Computed values

WGeSi [I4mm, No. 107], neutral point defect V_W, pure-element reservoirs, 27-atom supercell by PET-OMat-S (machine-learned potential) → formation energy 2.40 eV
PdPtTe₂Se₂ [P3m1, No. 156], neutral point defect V_Te (next to 3 Pd), pure-element reservoirs, 24-atom supercell by PET-MAD-S 1.6 (machine-learned potential) → formation energy 1.15 eV
YScSi₂O₇ [C2, No. 5], neutral point defect Siᵢ, pure-element reservoirs, 33-atom supercell by r²SCAN → formation energy 5.30 eV
SnPt₂Se₆ [P-3m1, No. 164], neutral point defect Oᵢ, pure-element reservoirs, 36-atom supercell by rev-vdW-DF2 → formation energy -0.55 eV